[DFT-r2SCAN] amorphous In-Ga oxide (In:Ga = 1:2), O atom (bonded to 2 In and 1 Ga; to 3 In and 1 Ga without the defect; 2.45 Å from the defect) at an O vacancy holding one H (charge +1; as H on metal; the missing O was bonded to 2 In and 2 Ga; nearest metals Ga at 1.9 Å, In at 2.1 Å, In at 2.3 Å, Ga at 2.5 Å and Ga at 3.7 Å) (remark: not checked against measurements; a learned potential made the glass; the structure isn't a minimum in HSE06; without the cell's charged background, about 0.2 eV higher per unit of positive charge; with the core hole its sign may differ): initial-state chemical shift of the O 1s binding energy from its mean in the defect-free film = -0.12 eV, defect-induced initial-state shift in the O 1s binding energy of the same atom = 0.20 eV
[r2SCAN+rVV10] Pt(MeCp)Me3 adsorbed on Si(111), with one CH3 on each top Si atom, coverage 0.87 per nm², intact (remark: not checked against measurements): E_slab+ads − E_slab − E_ads,free = -0.46 eV